Calculated properties

## Sn<sub>2</sub>LiNaBr<sub>3</sub>Cl<sub>3</sub> (R3)
r2SCAN+rVV10 results
maximum thickness-mode coupling k_t² for longitudinal bulk acoustic waves: 33.9 %
piezoelectric charge coefficient d<sub>33</sub> along the direction of its maximum: 93.4 pC/N
maximum longitudinal piezoelectric stress coefficient: 1.06 C/m2
highest e<sub>31</sub>,f of a substrate-clamped film: 0.80 C/m2
highest longitudinal piezoelectric g constant: 460.5 mV m/N
highest thin-film figure of merit for energy harvesting (e31,f²/ε): 4.0 GPa